1. GaInPSb in P3m1, Sn on the P site (SnP), 1 out of 9: PET-MAD-S 1.6+D3(BJ) (machine-learned potential) substitution energy 1.46 eV
2. Au₂CuIn₂Sn in P-4m2, Pt on the Cu site (PtCu), 1 out of 4: r2SCAN meta-GGA substitution energy -0.36 eV
3. IrO₈V₂W in Imm2, Mo on the vanadium site (Mo_V) (site 2 of 2), 1 out of 6: BLYP (remark: doubtful: it includes the strain energy of another functional's geometry) substitution energy 1.88 eV
4. ordered Cd₀.₂₅Hg₀.₇₅Te in Pmn2₁, Sb on the Te site (SbTe) (site 2 of 3), 1 out of 16: r2SCAN meta-GGA substitution energy 1.16 eV
5. HfIn₂Se₃ in P2₁/m, Pb on the In site (PbIn) (6-fold site), 1 out of 8: HSE06 hybrid DFT (remark: doubtful: it includes the strain energy of another functional's geometry) substitution energy 0.60 eV
6. Mo₃Te₄ in R-3, P on the Te site (PTe) (3-fold site), 1 out of 16: SevenNet-0 (machine-learned potential) substitution energy 0.24 eV
7. wurtz-stannite CdCu₂S₄Si, Na on the Cd site (NaCd), 1 out of 4: SevenNet-0+D3(BJ) (machine-learned potential) substitution energy -0.92 eV
8. GaIn₃N₅Sc in Imm2, Ge on the In site (GeIn) (site 1 of 3), 1 out of 15: r²SCAN+rVV10 substitution energy -0.13 eV
9. Hf2Zr2NbN5 in I4mm, C substituting for N (next to 4 Hf and 2 Zr), 1 in 25: r2SCAN meta-GGA (remark: doubtful: two programs disagree under PBEsol) substitution energy 1.29 eV
10. FeLiO₃ in R-3, Co on the Fe site (CoFe), 1 out of 8: GGA-PBEsol substitution energy 1.52 eV
11. CuTe₄Ti₂ in I4₁/amd, Ag on the Cu site (AgCu), 1 out of 4: GGA-PBEsol substitution energy 0.34 eV
12. Ag₃Al in C2/c, Pd on the Ag site (PdAg) (next to 8 Ag and 4 Al), 1 out of 24: r²SCAN+SOC (remark: doubtful: it includes the strain energy of another functional's geometry) substitution energy -0.96 eV
13. BeZnGe2As4 in I-42m, Sn substituting for As, 1 in 16: r2SCAN meta-GGA (remark: doubtful) substitution energy 1.37 eV
14. AsPd₂SnSr in Cmme, Si on the As site (SiAs), 1 out of 6: PET-OMAD-S (machine-learned potential) substitution energy 0.11 eV
15. HfMn in Fd-3m, Mo substituting for Hf, 1 in 12: MACE-MPA-0 (machine-learned potential) substitution energy 0.55 eV
16. C14 Laves phase Ag₂K, La on the K site (LaK), 1 out of 12: r2SCAN meta-GGA (remark: doubtful) substitution energy -0.54 eV
17. Al₂As₃Ga₄P₃ in P-4m2, In on the Ga site (InGa) (site 1 of 2), 1 out of 16: DFT-LDA (remark: doubtful: it includes the strain energy of another functional's geometry) substitution energy 0.47 eV
18. W3MoS5Te3 in P3m1, Bi substituting for Te (site 1 of 3), 1 in 9: r²SCAN+rVV10 substitution energy 1.03 eV
19. YGaAl2 in P4/mmm, Sn substituting for Al, 1 in 16: GGA-PBEsol substitution energy -0.01 eV
20. InSSbSn in R3m, Ga on the In site (GaIn), 1 out of 8: WC (remark: doubtful: it includes the strain energy of another functional's geometry) substitution energy -0.02 eV
21. tetragonal P₂Zn₃, Ir on the Zn site (IrZn) (site 1 of 3), 1 out of 24: DFT-LDA (remark: doubtful: it includes the strain energy of another functional's geometry) substitution energy 0.81 eV
22. D022 TiAl3 in I4/mmm, Zr substituting for Al (site 1 of 2), 1 in 27: OFR2 (remark: doubtful: it includes the strain energy of another functional's geometry) substitution energy 0.42 eV
23. S₂Se₆TaW₃ in P-6m2, As on the Se site (AsSe) (site 1 of 3), 1 out of 18: HSE06+D3(BJ) substitution energy 1.85 eV
24. Ge3N4 in I41/amd, Zn substituting for Ge (4-fold site), 1 in 12: vdW-DF2 substitution energy 1.89 eV